crystal  symmetry  method  remark  result
WSiC2  P3m1  GGA-PBE  -  mean atomic volume 11.7 Å^3/atom
calcium copper iron oxide (Ca2CuFeO4)  P4/mmm  RPBE  doubtful: it includes the strain energy of another functional's geometry  formation energy from the elements -1.76 eV/atom